crystal	symmetry	system	functional	remark	surface energy [J/m2]
SiS2	P42/nmc	(001) surface	r2SCAN+rVV10	-	0.15
strontium rhenium oxide Sr4Re6O19	#164	(10-11) surface	r²SCAN	-	0.94
(100) ordered InAs0.25P0.75 surface	#38	-	r2SCAN+rVV10	-	0.80
vanadium molybdenum nitride V3MoN4	#42	(012) surface	r²SCAN	-	2.92
(100) intermetallic LaRhPdSn2 surface	#11	-	r²SCAN	-	1.09
lithium hafnium sulfide LiHf2S4	#227	(100) surface	r2SCAN+rVV10	-	0.74
sodium magnesium zirconium sulfide Na2MgZrS4	#10	(111) surface	r²SCAN	-	0.41
(111) Zr2SiN4 surface	#227	-	r²SCAN	-	1.34
barium molybdenum oxide Ba2MoO5	#33	(110) surface	r²SCAN	-	0.48
barium strontium bismuth fluoride Ba6SrBi3F8	#55	(102) surface	r2SCAN+rVV10	-	0.65
niobium nickel boride Nb5Ni2B5	#63	(021) surface, without spin polarization	r²SCAN	-	3.22
scandium vanadium oxide ScV3O9	#15	(100) surface	r2SCAN+rVV10	-	0.87
(013) RuIr2ZnGa2Ge2 surface	#34	-	PBEsol	may be polar	1.69
gadolinium aluminum oxide Gd4Al4O11	#6	(010) surface	r²SCAN	-	1.62
(110) intermetallic HfTaCo surface	#127	without spin polarization	r²SCAN	-	2.47
CaNiCuP2	I-4m2	(116) surface, no spin	r²SCAN	-	0.97
(11-20) HgGe5Si2SbAs surface	#156	-	r²SCAN	-	0.92
(10-13) intermetallic MgAl3 surface	#156	-	r²SCAN	-	0.84
magnesium palladium oxide MgPdO3	#161	(10-14) surface	r2SCAN+rVV10	may be polar	2.18
(10-10) intermetallic CrRh3 surface	#194	-	r²SCAN	-	2.38
palladium lead antimonide Pd3Pb2Sb	#194	(10-10) surface	PBEsol	-	0.82
Zn2I5Cl	P21/m	(011) surface	r²SCAN	-	0.08
HgZnSe2	Pna21	(010) surface	r²SCAN	-	0.25
(113) Zn4In2As3I5 surface	#35	-	r2SCAN+rVV10	-	0.41